First-principles data

r2SCAN+rVV10 with HSE06 band edges run on monoclinic Ba3Sn2P4 (P21/c), substitutional sulfur impurity at the phosphorus site, site 4e at 0.07 0.68 0.2 (remark: further charges may be stable) finished: charge-state transition level (1-/1+) referenced to the VBM = 1.22 eV, charge-state transition level (1-/1+) under the CBM = 0.12 eV
r2SCAN with HSE06 band edges run on monoclinic Pr2(HPO3)3·H2O (P21/c), oxygen-site vacancy, site 4e at 0.34 0.12 0.8 (remark: further charges may be stable; 4f levels left out) finished: charge-state transition level (0/2+) referenced to the VBM = 2.82 eV, charge-state transition level (0/2+) under the CBM = 4.61 eV
HSE06 run on triclinic Ti2O(PO4)2 (P-1), titanium-site vacancy, site 2i at 0.14 0.38 0.31 finished: charge-state transition level (1+/2+) referenced to the VBM = 1.35 eV, charge-state transition level (1+/2+) under the CBM = 3.45 eV, charge-state transition level (2-/1-) referenced to the VBM = 2.67 eV, charge-state transition level (2-/1-) under the CBM = 2.13 eV, charge-state transition level (4-/2-) referenced to the VBM = 3.49 eV, charge-state transition level (4-/2-) under the CBM = 1.30 eV
HSE06 run on c-Zr3N4 (I-43d), interstitial Li finished: charge-state transition level (0/1+) referenced to the VBM = 1.56 eV, charge-state transition level (0/1+) under the CBM = 0.00 eV
DD-RSH-CAM run on rhombohedral BS, sulfur-site vacancy finished: charge-state transition level (1+/2+) referenced to the VBM = 0.07 eV, charge-state transition level (1+/2+) under the CBM = 3.26 eV, charge-state transition level (0/1+) referenced to the VBM = 0.68 eV, charge-state transition level (0/1+) under the CBM = 2.65 eV, charge-state transition level (2-/0) referenced to the VBM = 1.55 eV, charge-state transition level (2-/0) under the CBM = 1.78 eV
HSE06 run on β-Li3TaO4, substitutional titanium impurity at the tantalum site (remark: further charges may be stable) finished: charge-state transition level (1-/1+) referenced to the VBM = 1.25 eV, charge-state transition level (1-/1+) under the CBM = 4.96 eV, charge-state transition level (2-/1-) referenced to the VBM = 5.55 eV, charge-state transition level (2-/1-) under the CBM = 0.66 eV
r2SCAN with HSE06 band edges run on h-YInO3, substitutional zirconium impurity at the yttrium site, site 2a at 0 0 0 finished: charge-state transition level (0/1+) referenced to the VBM = 3.53 eV, charge-state transition level (0/1+) under the CBM = 0.03 eV
HSE06 run on orthorhombic BPS4 (I222), boron-site vacancy finished: charge-state transition level (0/1+) referenced to the VBM = 0.75 eV, charge-state transition level (0/1+) under the CBM = 2.34 eV, charge-state transition level (1-/0) referenced to the VBM = 0.91 eV, charge-state transition level (1-/0) under the CBM = 2.18 eV
r2SCAN with HSE06 band edges run on tetragonal Ag2MgGeS4 (I-4), germanium antisite on the magnesium site (remark: further charges may be stable) finished: charge-state transition level (1+/2+) referenced to the VBM = 1.06 eV, charge-state transition level (1+/2+) under the CBM = 1.36 eV, charge-state transition level (0/1+) referenced to the VBM = 1.10 eV, charge-state transition level (0/1+) under the CBM = 1.33 eV
r2SCAN run on Si2N2O (Cmc21), B on Si's site next to F on O's site (remark: B_Si–F_O(-2) is lower with its parts further apart; the host may rearrange around B_Si–F_O(-2)) finished: charge-state transition level (2-/0) referenced to the VBM = 5.36 eV
r2SCAN with HSE06 band edges run on orthorhombic CaGa2Se4 (Fddd), substitutional vanadium impurity at the gallium site, site 32h at 0.08 0.3 0.25 finished: charge-state transition level (1+/2+) referenced to the VBM = 0.18 eV, charge-state transition level (1+/2+) under the CBM = 2.85 eV, charge-state transition level (0/1+) referenced to the VBM = 0.73 eV, charge-state transition level (0/1+) under the CBM = 2.30 eV, charge-state transition level (1-/0) referenced to the VBM = 2.10 eV, charge-state transition level (1-/0) under the CBM = 0.94 eV
r2SCAN with HSE06 band edges run on orthorhombic LiSi2N3 (Cmc21), substitutional carbon impurity at the nitrogen site, site 8b at 0.2 0.36 0.13 finished: charge-state transition level (0/1+) referenced to the VBM = 0.44 eV, charge-state transition level (0/1+) under the CBM = 6.07 eV, charge-state transition level (1-/0) referenced to the VBM = 2.10 eV, charge-state transition level (1-/0) under the CBM = 4.40 eV
r2SCAN with HSE06 band edges run on perovskite YGaO3 (Pnma), substitutional chromium impurity at the gallium site (remark: Its formation energy is below zero at every Fermi level, so either the crystal takes up this defect in bulk, or a competing phase that would limit it isn't listed) finished: charge-state transition level (1-/0) referenced to the VBM = 5.63 eV, charge-state transition level (1-/0) under the CBM = 0.19 eV
r2SCAN run on monoclinic HfO2, oxygen divacancy finished: charge-state transition level (3+/4+) referenced to the VBM = 2.39 eV, charge-state transition level (2+/3+) referenced to the VBM = 2.75 eV, charge-state transition level (1+/2+) referenced to the VBM = 2.84 eV, charge-state transition level (0/1+) referenced to the VBM = 3.40 eV, charge-state transition level (1-/0) referenced to the VBM = 4.07 eV, charge-state transition level (2-/1-) referenced to the VBM = 4.49 eV
HSE06 run on rhombohedral ordered Mg0.5Cd0.5Te0.5Se0.5 (R3m), hydrogen interstitial finished: charge-state transition level (1-/1+) referenced to the VBM = 0.92 eV, charge-state transition level (1-/1+) under the CBM = 0.91 eV
r2SCAN with HSE06 band edges run on α-PbO2-type MgF2, substitutional sulfur impurity at the fluorine site (remark: further charges may be stable) finished: charge-state transition level (1+/3+) referenced to the VBM = 2.40 eV, charge-state transition level (1+/3+) under the CBM = 7.26 eV, charge-state transition level (0/1+) referenced to the VBM = 3.64 eV, charge-state transition level (0/1+) under the CBM = 6.02 eV, charge-state transition level (1-/0) referenced to the VBM = 5.74 eV, charge-state transition level (1-/0) under the CBM = 3.92 eV